Simulation summary

## trigonal Ta₂N (ditantalum nitride) (No. 164)
RPBE on rescaled r²SCAN geometries results
bulk density of states at the Fermi level: 0.400 states/(eV atom)